- Heusler TaRu2Ga [Fm-3m]: GGA-PBEsol density of states within about 0.2 eV of the Fermi energy 0.056 states/eV per atom, shear modulus (VRH average) 128.9 GPa, Young's modulus (Voigt–Reuss–Hill average) 332.8 GPa, c11 431.9 GPa, c12 182.7 GPa, c44 131.8 GPa